Crystal; Space group; System; Functional; Vibrational energy ħω of He in the fixed host (lowest of three modes) [meV]; Vibrational energy ħω of He in the fixed host (middle of three modes) [meV]; Vibrational energy ħω of He in the fixed host (highest of three modes) [meV]
cubic N1 Zr1; Fm3̄m; He at a vacancy trap on the Zr sublattice, He coordinated by 6 N; DFT-r2SCAN; 55; 55; 55